{"compound": "(101)-oriented α-cristobalite SiO2 with surface concentrations of 2.4 × 10¹⁴ OSi(CH3)3/cm² and 2.4 × 10¹⁴ OH/cm²", "system": "S atom (in a molecule with no bond to the surface; bonded to 3 O and C) of intact adsorbed MeSO3H, adsorption density 0.61 nm⁻²", "method": "r2SCAN ΔSCF on r2SCAN+rVV10 geometries", "remark": "its lab check passed, but had no case like this; one of several forms of this termination", "S 2p3/2 core ionization energy (relative to the vacuum level of the surface with no adsorbate, calibrated using one experimental peak) [eV]": 173.72}
{"compound": "hydroxylated wurtzite ZnO(0001) surface with 5.6 OH per nm² in bridge sites", "system": "S atom (bonded to 2 H, and to Zn of the surface) of intact adsorbed H2S, adsorption density 0.92 nm⁻²", "method": "HSE06 ΔSCF on r2SCAN+rVV10 geometries", "remark": "its lab check passed, but had no case like this; the slab has an unscreened polarization field; the slab's own field lowers the top's lines by roughly 0.2 eV against the substrate's; at best metastable, as a reacted form is lower; a bond of the surface opens", "S 2p3/2 core ionization energy (relative to the vacuum level of the surface with no adsorbate, calibrated using one experimental peak) [eV]": 167.96}